Simulation summary

Task: estimate the r2SCAN result for WTl2O4 [P-3m1, trigonal].
Answer: distance to the next valence band 0.41 eV

Task: estimate the r2SCAN result for diaspore-type ScO2H.
Answer: distance to the next valence band 0.13 eV

Q: What does r2SCAN give for Cd3ZnO4 [Pmn21]?
A: The distance to the next valence band is 0.00 eV.

Task: estimate the r2SCAN+rVV10 result for C4H14N2O11S2U [C2/c, monoclinic].
Answer: distance to the next valence band 0.00 eV